Task: estimate the r2SCAN result for Ni5Co6Lu5 (R-3m).
Answer: density 11.02 g/cm3, E_compound − E_competing phases 13 meV atom⁻¹, atomization energy per atom 4.89 eV/atom and density of states at the Fermi level 0.69 per eV per atom

Q: What does r²SCAN+rVV10 give for La4SbO4Cl2 (I4/mmm)?
A: The density is 5.86 g/cm3, the E_compound − E_competing phases is 7 meV atom⁻¹, the atomization energy per atom is 6.38 eV/atom and the density of states at the Fermi level is 0.08 per eV per atom.

Q: What does r²SCANh give for RuN (F-43m) (spin polarization neglected)?
A: The density is 8.34 g/cm3.

Q: What does r2SCAN give for SnPbO3 (R-3)?
A: The density is 7.13 g/cm3, the E_compound − E_competing phases is 20 meV atom⁻¹ and the atomization energy per atom is 4.54 eV/atom.
Measurements on SnPbO3 (phase not stated) find a density of 8.1 g/cm³.